hexagonal La$_3$PdIn$_5$ in P$\bar{6}$2m was studied in DFT-r2SCAN, where its average La Bader charge equals 1.37 e, its average Pd Bader charge equals -1.10 e and its average In Bader charge equals -0.60 e.

Within r²SCAN+rVV10, monoclinic K$_3$CeU$_2$Se$_6$ in C2/m is found to have an occupation n_5f per U atom of 3.1, a VBM-referenced center of mass of the occupied U 5f partial DOS of -0.37 eV, an occupation n_4p per Se atom of 4.7 and a VBM-referenced center of mass of the occupied Se 4p partial DOS of -3.27 eV.

Within r²SCAN+U, MoSbO5 in P21/c is found to have an occupation n_2p per O atom of 4.9 and a VBM-referenced center of mass of the occupied O 2p partial DOS of -3.38 eV.

tetragonal Ba$_3$OsO$_7$ in P4/mbm was studied in DFT-r2SCAN, where its energy above hull (E$_{hull}$) equals 33 meV per atom, its cohesive energy E$_c$ equals 5.33 eV atom⁻¹, its density equals 6.79 g/cm3 and its DFT+SOC formation energy equals -2.228 eV atom⁻¹.

rhombohedral LaAu$_9$Bi$_2$ in R$\bar{3}$m was studied in DFT-r2SCAN, where its plasma frequency equals 3.09 eV, its rms electron group velocity at E$_F$ equals 4.59 ×10⁵ m/s, its ρλ equals 25.3 ×10⁻¹⁶ Ω m², its min. plasma freq. equals 2.77 eV, its highest plasma frequency ω$_p$ in any direction equals 3.24 eV and its product of resistivity and electron mean free path along the most favourable axis equals 23.4 ×10⁻¹⁶ Ω m².

orthorhombic Pd$_2$AuAs in Cmcm was studied in DFT-r2SCAN, where its mean imaginary part of the interband dielectric function from 800 to 2500 nm equals 47.

Within DFT-r2SCAN, tetragonal La$_2$AuZn$_4$Si$_3$ in P$\bar{4}$m2 is found to have a density of states at the Fermi level with spin-orbit coupling of 0.23 per eV per atom.

tetragonal MgPt$_7$Ge$_2$ in I4/mmm was studied in DFT-r2SCAN, where its imaginary part of the interband dielectric function at 3 eV equals 13 and its imaginary part of the interband dielectric function at 5 eV equals 6.3.

Within DFT-r2SCAN, TlEuMnS3 in P21/m is found to have a density of states at the Fermi level with spin-orbit coupling of 0.59 per eV per atom.

Within r²SCAN+rVV10, Y7SbAs5 in Cmcm is found to have an occupation n_4d per Y atom of 2.0, an occupation n_5s per Sb atom of 1.5, a Sb 5s-band center vs. E$_F$ (occupied states) of -9.70 eV, an occupation n_5p per Sb atom of 4.0, a Sb 5p-band center vs. E$_F$ (occupied states) of -2.87 eV and an occupation n_4s per As atom of 1.5.

TlCu2Se2 in I4/mmm was studied in DFT-r2SCAN, where its reflectivity (450 nm) equals 30 %, its reflectivity (550 nm) equals 32 %, its reflectivity (633 nm) equals 28 % and its reflectivity (650 nm) equals 27 %.

Within DFT-r2SCAN, monoclinic K$_3$LaNd$_2$O$_6$ in C2/m is found to have a m$_e$* at 20° from c of 0.70 m₀, an electron effective mass along b of 0.75 m₀ and an effective mass m$_n$* for electrons 9° away from [101] of 0.83 m₀.